First-principles data

Calculations on Al2CuPr (0001) (R-3m, No. 166) with r2SCAN (remark: on (0001), C next to Pr, H to Cu and Pr) yield an energy of CH4's fragments side by side in r2SCAN of 0.09 eV.
With r2SCAN, we obtain for TaGe (1 1 0) (Pnma, No. 62) (remark: on (110), C next to Ta, H to Ge and Ta) an energy of CH4's fragments side by side in r2SCAN of 0.76 eV.
Calculations on the (010) surface of Na3AlAs2 (Ibam) with r2SCAN (remark: on (010), C next to Na, H to As) yield an energy of CH4's fragments side by side in r2SCAN of 1.73 eV.
With r2SCAN, we obtain for Ni2Tb3B2N3 (0 0 1) (I4/mmm, No. 139) (remark: on the second side of (001), C next to Tb, H to N) an energy of CH4's fragments side by side in r2SCAN of 0.52 eV.
With r2SCAN, we obtain for Sn2Sc4N (0 0 1) (I4/mmm, No. 139) (remark: on (001), C next to Sc, H to Sn) an energy of CH4's fragments side by side in r2SCAN of 1.46 eV.
Calculations on the (131) surface of C49 TiSi2 (Cmcm) with r2SCAN (remark: on (131), next to Si and Ti) yield an energy of CH4's fragments side by side in r2SCAN of 0.04 eV.
With r2SCAN, we obtain for Zn4Mg6Ac (10-10) (P-6m2, No. 187) (remark: on the Ac side of (10−10), C next to Ac, H to Ac, Mg and Zn) an energy of CH4's fragments side by side in r2SCAN of -0.27 eV.
Calculations on the (102) surface of In3GaSb4 (I-42m) with r2SCAN (remark: on (102), C next to Ga, H to Sb) yield an energy of CH4's fragments side by side in r2SCAN of 0.84 eV.